When orthorhombic Hf₂ZrTiO₈ [#21] is calculated with PW91 (remark: doubtful: it includes the strain energy of another functional's geometry), the formation energy from the elements is -3.48 eV atom⁻¹.
When ZrMoSi [P-62m] (at 3 GPa) is calculated with PBEsol, the average DOS within approximately ±0.2 eV of the Fermi level is 1.042 states/eV per atom.
We ran PBEsol on monoclinic Ni₄Hg₃Si₃ [#6] and found that its formation energy from the elements is -0.19 eV atom⁻¹.
We ran PET-OMAD-S (machine-learned potential) on rhombohedral Ti₃VWC₅ [#160] and found that its lowest zone-center optical phonon frequency (negative if imaginary) is 91.87 cm⁻¹.
When monoclinic Sc₅Ga₂N₇ [#12] is calculated with PBEsol, the formation energy from the elements is -1.50 eV atom⁻¹.
We ran PBEsol on trigonal CsKHfF₆ [#156] (-2.4% biaxial strain in the (0001) plane) and found that its mean atomic volume is 17.3 Å³/atom.
We ran PET-MAD-S 1.6 (machine-learned potential) on tetragonal ZnGeAl [#99] and found that its lowest zone-center optical phonon frequency (negative if imaginary) is 32.26 cm⁻¹.
When tetragonal Li₃La [#123] is calculated with PBEsol, the formation energy from the elements is 0.30 eV atom⁻¹.
When monoclinic CsBaSb₄ [#6] (+1% biaxial strain in the (100) plane) is calculated with PBE, the mean atomic volume is 41.6 Å³/atom.
When wurtzite GaN [P63mc] (-1.5% biaxial strain in the (11-20) plane) is calculated with PBE+D3, the lowest zone-center optical phonon frequency (negative if imaginary) is 130.4 cm⁻¹.
When tetragonal SrZrO₃ [#99] is calculated with CHGNet 0.3.0 (machine-learned potential) (remark: without LO-TO splitting), the highest-frequency Γ mode without LO–TO splitting is 550 cm⁻¹.
When rhombohedral BN is calculated with PBE (remark: doubtful: it includes the strain energy of another functional's geometry), the formation energy from the elements is -1.27 eV atom⁻¹. In the lab, it shows a formation enthalpy of -247.6 kJ/mol (r-BN (rhombohedral), 298 K, derived from measured w-BN to r-BN transformation enthalpy, transformation enthalpy calorimetry).